DFT results

compound, system, method, remark, result
F-43m InP host with beryllium incorporated at 3.12% of the indium lattice positions (6.1×10²⁰ cm⁻³), "periodically repeated neutral impurities, r2SCAN+rVV10 lattice of the pure host", r²SCAN, not checked against measurements, mean Δa/a0 (free cell) -0.502 %; solute lattice expansion coefficient (linear strain per solute number density) -8.18 Å3; calculated strain-induced band-gap shift (dopant lattice strain only) 0.088 eV
"In-doped Si (Fd-3m, 7.7×10²⁰ cm⁻³, 1.56 at.% substitutional In)", "regularly spaced neutral dopants, constrained to the pristine r2SCAN cell", r²SCAN, -, mean Δa/a0 (free cell) 0.304 %; solute lattice expansion coefficient (linear strain per solute number density) 3.93 Å3
F-43m InP host with bismuth incorporated at 1.56% of the phosphorus lattice positions (3.1×10²⁰ cm⁻³), "periodically repeated neutral impurities, r2SCAN+rVV10 lattice of the pure host", r²SCAN, not checked against measurements, mean Δa/a0 (free cell) 0.208 %; solute lattice expansion coefficient (linear strain per solute number density) 6.80 Å3; calculated strain-induced band-gap shift (dopant lattice strain only) -0.037 eV
InGaZnO4 (R3m) with Sn on 25% of the In sites (3.1×10²¹ cm⁻³), "crystal with Ga and Zn in separate layers, periodic array of neutral dopants, at the undoped r2SCAN lattice", r²SCAN, not checked against measurements, mean Δa/a0 (free cell) 0.341 %; lattice strain parallel to c on releasing the cell constraint 0.543 %; strain ⊥ c expected on cell optimisation 0.239 %; solute lattice expansion coefficient (linear strain per solute number density) 1.11 Å3; calculated strain-induced band-gap shift (dopant lattice strain only) -0.045 eV